We ran r²SCAN+rVV10 on a surface Ru atom (bonded to 9 Ru, and to N of the adsorbate; 0.2 Å above the adsorbate-free surface's top heavy atom; one of 3 alike) beside intact adsorbed HfCp(NMe2)3 on uncovered (0001) face of ruthenium (θ = 0.99 nm⁻²) and found that its smallest bonded Ru–Ru distance is 2.65 Å, its longest Ru–Ru bond is 2.83 Å and its surface–adsorbate Ru–N bond length is 2.20 Å.